Computed values

molybdenum in No. 229, ordered alloy formed by replacing 1 out of every 16 Mo atoms with Sc, uncharged Mo$_{15}$Sc ordered cell, symmetry Pm-3m / r²SCAN (remark: good to about 1 Å³) / volume change per Sc atom (from the pure host): 2.8 Å³